First-principles data

Compound; Case; Theory; Remark; Ionic polarisation using formal charges [μC/cm²]
rutile TiO2 with 1 Al for Ti and 1 Ta for Ti in 8 formula units; lowest arrangement found, (101) film clamped to the lattice of SnO2, space group P1, the ideal rutile cell's axes; PBEsol; "not checked against measurements; for one orientation of the dopants; the cell is polar, so this may be a frozen ferroelectric's response; undoped rutile TiO2 comes out much too soft; includes local shifts around the defects"; 6.3
TiO2 (anatase) with mixed substitutional and interstitial Be doping (1 in place of Ti and 1 interstitial per 16 f.u.); stress-free P1 structure, lowest-energy arrangement identified, parent anatase axes, a ≤ b; LDA; "not checked against measurements; the cell is polar, so this may be a frozen ferroelectric's response; includes local shifts around the defects"; 12.3
NaTaO3 with the perovskite structure; (001) film at -3% biaxial strain, space group Pna21, pseudocubic axes a ≤ b; PBEsol; "not checked against measurements; the cell is polar, so this may be a frozen ferroelectric's response; the soft mode is very sensitive to the pseudopotentials"; 13.3
strontium- and tantalum-doped TiO2 anatase (1 Sr and 2 Ta in place of titanium in 8 formula units); stress-free P1 structure, lowest-energy arrangement identified, parent anatase axes, a ≤ b; LDA; "not checked against measurements; the cell is polar, so this may be a frozen ferroelectric's response; includes local shifts around the defects"; 11.1
Ca-substituted perovskite SrTiO3 (4 Ca on Sr sites per 8 formula units); single SQS, (001) film under +3% biaxial strain, space group Pm, pseudocubic axes a ≤ b; r2SCAN+rVV10; "not checked against measurements; the perovskite cell's tilts and polarity may come from its cation order; for one orientation of the dopants; the cell is polar, so this may be a frozen ferroelectric's response; omits the quantum motion that keeps real SrTiO3 non-polar; includes local shifts around the defects"; 39.6
SrTiO3 with the perovskite structure; (001) film at +1% biaxial strain, space group Ima2, pseudocubic axes a ≤ b; r2SCAN+rVV10; "not checked against measurements; the cell is polar, so this may be a frozen ferroelectric's response; omits the quantum motion that keeps real SrTiO3 non-polar"; 17.2
Er-substituted rutile TiO2 with interstitial hydrogen (8-f.u. supercell, 1 Er_Ti, 1 H_i); energetically most favorable arrangement found, stress-free (P1), referred to the ideal rutile cell with a ≤ b; r2SCAN+rVV10; "not checked against measurements; the cell is polar, so this may be a frozen ferroelectric's response; undoped rutile TiO2 comes out much too soft; includes local shifts around the defects"; 15.3
scandium- and antimony-doped TiO2 anatase (1 Sc and 1 Sb in place of titanium in 8 formula units); lowest-energy ordering found, mechanically free, monoclinic Cm, ideal anatase axes chosen so that a ≤ b; PBEsol; "not checked against measurements; the cell is polar, so this may be a frozen ferroelectric's response; includes local shifts around the defects"; 1.8
Ba-deficient perovskite BaTiO3 with 1 Ba-site vacancy and 2 Ba-site Y per 8 f.u.; lowest-energy configuration found, zero stress, space group P4mm, pseudocubic axes with a ≤ b ≤ c; PBEsol; "not checked against measurements; functionals give different forms of the perovskite cell; the cell is polar, so this may be a frozen ferroelectric's response; includes local shifts around the defects"; 54.8
rutile TiO2 with 1 Ge for Ti in 8 formula units; (101) film clamped to the lattice of SnO2, space group P1, the ideal rutile cell's axes; PBEsol; "not checked against measurements; the cell is polar, so this may be a frozen ferroelectric's response; undoped rutile TiO2 comes out much too soft; includes local shifts around the defects"; 23.6
lanthanum- and tantalum-doped TiO2 anatase (1 La and 1 Ta in place of titanium in 8 formula units); stress-free P1 structure, lowest-energy arrangement identified, parent anatase axes, a ≤ b; LDA; "not checked against measurements; the cell is polar, so this may be a frozen ferroelectric's response; includes local shifts around the defects"; 7.7
TiO2 (rutile phase, 8-f.u. supercell, 4 Ti replaced with Ce); one quasi-random supercell, fully relaxed lattice, P1 symmetry, parent rutile axes a ≤ b; PBEsol; "not checked against measurements; the rutile cell is partly reconstructed; the cell is polar, so this may be a frozen ferroelectric's response; undoped rutile TiO2 comes out much too soft; includes local shifts around the defects"; 23.0
rutile (100) TiO2/SnO2 SL; 3/1 cation-layer stacking, stress-free, P2 symmetry, ideal rutile axes; PBEsol; "not checked against measurements; functionals disagree on whether it's polar; the cell is polar, so this may be a frozen ferroelectric's response; undoped rutile TiO2 comes out much too soft"; 15.7
perovskite SrTiO3:La,Al (1 La_Sr + 1 Al_Ti per 4 f.u.); (001) thin film with +3% in-plane biaxial strain, most stable arrangement tested, P1 phase, a ≤ b in pseudocubic notation; LDA; "not checked against measurements; for one orientation of the dopants; the cell is polar, so this may be a frozen ferroelectric's response; omits the quantum motion that keeps real SrTiO3 non-polar; includes local shifts around the defects"; 14.0
TiO2:Al (rutile, 2 Al_Ti + 1 V_O in 16 f.u.); film orientation: (110), biaxial strain: +1%, space group: Cm, configuration: lowest in energy found, axes: ideal rutile cell with a ≤ b; LDA; "not checked against measurements; the rutile cell can't hold a distortion that may lower it; for one orientation of the dopants; the cell is polar, so this may be a frozen ferroelectric's response; undoped rutile TiO2 comes out much too soft; includes local shifts around the defects"; 10.1
Sc-substituted rutile TiO2 with interstitial hydrogen (16-f.u. supercell, 1 Sc_Ti, 1 H_i); energetically most favorable arrangement found, stress-free (P1), referred to the ideal rutile cell with a ≤ b; r2SCAN+rVV10; "not checked against measurements; the rutile cell can't hold a distortion that may lower it; functionals disagree on how polar it is; the cell is polar, so this may be a frozen ferroelectric's response; undoped rutile TiO2 comes out much too soft; includes local shifts around the defects"; 5.3
CaTiO3 with the perovskite structure; (001) film clamped to the lattice of SrMoO3, space group Pmn21, pseudocubic axes a ≤ b; PBEsol; "not checked against measurements; the cell is polar, so this may be a frozen ferroelectric's response"; 31.2
rutile-type TiO2 with 1 Sb on the Ti sublattice and 1 N on the O sublattice per 8-formula-unit cell; zero-stress geometry, most favorable configuration found, SG Imm2, directions from the ideal rutile cell, a ≤ b; PBEsol; "not checked against measurements; functionals disagree on how polar it is; the cell is polar, so this may be a frozen ferroelectric's response; undoped rutile TiO2 comes out much too soft; includes local shifts around the defects"; 3.4
(001)-oriented SrTiO3/SrZrO3 perovskite superlattice; 1 and 1 cation planes in turn, stress-free, space group Pc, pseudocubic axes a ≤ b; r2SCAN+rVV10; "not checked against measurements; the cell is polar, so this may be a frozen ferroelectric's response; omits the quantum motion that keeps real SrTiO3 non-polar"; 14.4
anatase TiO2 with 1 Bi for Ti and 1 Ta for Ti in 8 formula units; lowest arrangement found, stress-free, space group P1, the ideal anatase cell's axes a ≤ b; PBEsol; "not checked against measurements; the cell is polar, so this may be a frozen ferroelectric's response; includes local shifts around the defects"; 5.6
SrTiO3 with the perovskite structure; I4cm phase in a (001) film epitaxially constrained to the CaRuO3 lattice, pseudocubic setting with a ≤ b; r2SCAN+rVV10; "not checked against measurements; the cell is polar, so this may be a frozen ferroelectric's response; omits the quantum motion that keeps real SrTiO3 non-polar"; 16.0
TiO2:Y (rutile, 2 Y_Ti + 1 V_O in 24 f.u.); energetically most favorable arrangement found, stress-free (P1), referred to the ideal rutile cell with a ≤ b; LDA; "not checked against measurements; the rutile cell can't hold a distortion that may lower it; the cell is polar, so this may be a frozen ferroelectric's response; undoped rutile TiO2 comes out much too soft; includes local shifts around the defects"; 6.4
rock-salt MgO with 4 Sr for Mg in 16 formula units; one quasi-random cell, stress-free, space group Cm, pseudocubic axes a ≤ b ≤ c; LDA; "not checked against measurements; the cell is polar, so this may be a frozen ferroelectric's response; includes local shifts around the defects"; 5.9
anatase TiO2 co-doped with 1 Y on Ti and 1 F on O sites per 8 formula units; lowest-energy ordering found, mechanically free, monoclinic Cm, ideal anatase axes chosen so that a ≤ b; r2SCAN+rVV10; "not checked against measurements; functionals give different space groups; the cell is polar, so this may be a frozen ferroelectric's response; includes local shifts around the defects"; 5.1
Ca-substituted perovskite SrTiO3 (4 Ca on Sr sites per 8 formula units); one quasi-random cell, (001) film clamped to the lattice of SrMoO3, space group Pm, pseudocubic axes a ≤ b; PBEsol; "not checked against measurements; the perovskite cell's tilts and polarity may come from its cation order; for one orientation of the dopants; the cell is polar, so this may be a frozen ferroelectric's response; omits the quantum motion that keeps real SrTiO3 non-polar; includes local shifts around the defects"; 38.3
scandium- and vanadium-doped TiO2 anatase (1 Sc and 1 V in place of titanium in 16 formula units); stress-free P1 structure, lowest-energy arrangement identified, parent anatase axes, a ≤ b; PBEsol; "not checked against measurements; the cell is polar, so this may be a frozen ferroelectric's response; includes local shifts around the defects"; 4.6
Zr-substituted perovskite BaTiO3 (2 Zr on Ti sites per 8 formula units); one fully relaxed SQS supercell, Cm symmetry, apc ≤ bpc ≤ cpc; r2SCAN+rVV10; "not checked against measurements; the cell is polar, so this may be a frozen ferroelectric's response; includes local shifts around the defects"; 21.4
rutile cell of 8 TiO2 formula units in which 1 Y and 1 V occupy Ti sites; lowest-energy arrangement identified, zero stress, space group Cm (No. 8), axes of the ideal rutile cell with a ≤ b; r2SCAN+rVV10; "not checked against measurements; functionals give different forms of the rutile cell; the cell is polar, so this may be a frozen ferroelectric's response; undoped rutile TiO2 comes out much too soft; includes local shifts around the defects"; 9.9
perovskite SrTiO3; (111) film clamped to the lattice of SrNbO3, space group Cc, pseudocubic axes a ≤ b ≤ c; LDA; "not checked against measurements; the cell is polar, so this may be a frozen ferroelectric's response; omits the quantum motion that keeps real SrTiO3 non-polar"; 21.7
perovskite (SrTiO3)_4 cell with 1 Sr missing and Nb occupying 2 of the Ti positions; lowest-energy config. found, stress = 0, SG C2, pseudocubic a ≤ b ≤ c; r2SCAN+rVV10; "not checked against measurements; the cell is polar, so this may be a frozen ferroelectric's response; omits the quantum motion that keeps real SrTiO3 non-polar; includes local shifts around the defects"; 13.6
BaTiO3 with the perovskite structure; biaxially strained (001) film, ε = -2%, space group P4mm, pseudo-cubic frame with a ≤ b; LDA; "not checked against measurements; the cell is polar, so this may be a frozen ferroelectric's response"; 22.7
rutile cell of 8 TiO2 formula units in which 2 Ga and 1 W occupy Ti sites; energetically most favorable arrangement found, stress-free (C2), referred to the ideal rutile cell with a ≤ b; PBEsol; "not checked against measurements; functionals disagree on whether it's polar; the cell is polar, so this may be a frozen ferroelectric's response; undoped rutile TiO2 comes out much too soft; includes local shifts around the defects"; 6.4